Simulation summary

| Compound | Symmetry | Functional | Result |
|---|---|---|---|
| La4AsTe3 | Cmmm | r2SCAN+rVV10 | field gradient Vzz (As) 0.57 ×10²¹ V/m²; field gradient's asymmetry (As) 0.79; quadrupole coupling size (As) 4.27 MHz; highest NQR line (As) 2.34 MHz |
| Y$_{2}$NiPdAl$_{4}$ intermetallic | No. 38 | r2SCAN meta-GGA | colour CIELAB (L*) 78; colour CIELAB (a*) 1; colour CIELAB (b*) 2; colour CIELAB (C*) 3 |